Calculated properties

Calculations on the etch step (*O)2SiF2 + ClF3(g) → (*O)SiF3 + *OClF2 (ClF3 breaking the Si-O back bond; once the site has reacted with 1 HF) on amorphous SiO2 with 4.1 OH per nm² (at the Si that starts bonded to F at 1.57, F at 1.58, O at 1.60 and O at 1.61 Å, whose 1.61 Å bond breaks, 1.45 nm² cell) with transition-state theory on HSE06-D3(BJ)//r2SCAN+rVV10 with a ωB97M-V cluster correction (remark: r2SCAN+rVV10 missed its lab check on barriers; a higher saddle may lie on the way; a lower path may exist; one patch of a glass that a learned potential made; one site of one small amorphous model; the surface is metastable, as it has a lower form) yield a log10 of the reaction rate per free site in s⁻¹ from the gas phase at 1 Torr and 25 °C of -2.6, a log10 of the reaction rate per free site in s⁻¹ from the gas phase at 1 Torr and 250 °C of -1.4, a log10 of the reaction rate per free site in s⁻¹ from the gas phase at 1 Torr and 600 °C of -0.6, a decadic logarithm of the barrier-crossing rate constant in s⁻¹ from the adsorbed state at 25 °C of 2.6, a decadic logarithm of the barrier-crossing rate constant in s⁻¹ from the adsorbed state at 250 °C of 6.5 and a decadic logarithm of the barrier-crossing rate constant in s⁻¹ from the adsorbed state at 600 °C of 8.6.

Calculations on the etch step (*Ge)2Ge(OH)2 + HF(g) → (*Ge)GeF(OH)2 + *GeH (HF breaking the Ge-Ge back bond; once the site has reacted with 1 H2O) on Ge(111) with a monolayer of H (one on each outermost Ge atom) (1.25 nm² surface cell) with transition-state theory on HSE06-D3(BJ)//r2SCAN+rVV10 (remark: r2SCAN+rVV10 missed its lab check on barriers; a higher saddle may lie on the way) yield a log10 of the reaction rate per free site in s⁻¹ from the gas phase at 1 Torr and 25 °C of -19.2, a log10 of the reaction rate per free site in s⁻¹ from the gas phase at 1 Torr and 250 °C of -9.9, a log10 of the reaction rate per free site in s⁻¹ from the gas phase at 1 Torr and 600 °C of -4.8, a decadic logarithm of the barrier-crossing rate constant in s⁻¹ from the adsorbed state at 25 °C of -17.8, a decadic logarithm of the barrier-crossing rate constant in s⁻¹ from the adsorbed state at 250 °C of -4.6 and a decadic logarithm of the barrier-crossing rate constant in s⁻¹ from the adsorbed state at 600 °C of 2.5.